At the mBEEF level, Tl2SnPbS3 (thallium tin lead sulfide) (Cm) shows an electron effective mass of 0.23 m0.